According to rev-vdW-DF2, Pt₂S₃Se₃Ti [P3m1] (-3% (0001) biaxial strain) has a density of states within about 0.2 eV of the Fermi level of 0.129 states/eV per atom. Experimentally, PbWO4 (I41/a) has an electronic permittivity of 4.3 (single crystal, in the basal plane, 293 K, infrared reflectivity oscillator fit), a refractive index of 2.3 (single crystal) and a size of the birefringence of 0.08 (stolzite, at 589 nm). According to r2SCAN, scheelite-type PbWO4 [I41/a] (started as C2/c) has a lowest optical phonon at the zone centre (negative if imaginary) of 59.10 cm⁻¹, a mean electronic relative permittivity of 4.566, a long-wavelength refractive index (mean over directions) of 2.137 and a birefringence (extraordinary less ordinary index) of -0.062. When MnRhSb (F-43m) is measured, the saturation moment per atom is 1.21 μB (C1_b half-Heusler). According to HSE03, C1b MnRhSb has a magnetic moment of 1.3 μB per atom. According to HSE06, Mg₂O₃Zn [P3m1] has a theoretical smallest direct gap of 3.619 eV.